First-principles data

Crystal, Space group, Method, CIELAB lightness L*, "CIELAB a* (+ red, − green)", CIELAB b*, C* (CIELAB color)
YPtAg2, I4/mmm, r²SCAN, 75, -2, 1, 2
Fr2TlAgI6, "Fm-3m, #225", r²SCAN+rVV10, 40, -3, -5, 6
TiCo4Si2, "P4_2/mnm, #136", r²SCAN, 82, -3, 5, 6
NbFeAl2, P4/mmm, r²SCAN, 75, 4, -1, 4
Li5ScSn6, "P2/m, #10", r²SCAN, 86, 0.00, 3, 3
V2Mn3Ga, "Cmmm, #65", r²SCAN, 76, -1, -1, 1
RbMo6Se7, "R-3, #148", r²SCAN, 68, -1, -1, 1
CaTiRh, P4/nmm, r²SCAN, 69, 2, -7, 8
NbVPt2, "P4/mmm, #123", r²SCAN, 83, 0.00, 7, 7
Y7In3N2, Cmmm, r²SCAN, 76, 2, 0.00, 2
Mg2PdZn, "Cmcm, #63", r²SCAN, 87, 0.00, 3, 3
Sr4GaP4, "P4_2/nmc, #137", r²SCAN+rVV10, 57, -1, -3, 3
Ca2Pt4Sn3Bi, "P-4m2, #115", r²SCAN, 80, -1, 16, 16
SrCaIr4, "F-43m, #216", r²SCAN, 88, -1, 3, 3
NdBe13, "Fm-3c, #226", r²SCAN, 73, 1, 3, 3
SrPd3AgIn, "P-6m2, #187", r²SCAN, 83, -2, 4, 4
FePtO4, "Cmmm, #65", r²SCAN+U, 55, 1, -8, 8
La4CoBi, "C2/c, #15", r²SCAN, 76, 1, 1, 1
ZrTi2Pd4P4, "Pm, #6", r²SCAN, 76, 0.00, 2, 2
Pd2PtZn2, "Cmmm, #65", r²SCAN, 80, 0.00, 5, 5
HfNb2C2, "Immm, #71", r²SCAN, 73, 1, 1, 2
Hf2BiP, "R3m, #160", r²SCAN, 77, -3, 3, 4
Pd4Al3Si, "R3, #146", r²SCAN, 77, -2, 3, 3
Co2Al5, "P6_3/mmc, #194", r²SCAN, 77, 0.00, 5, 5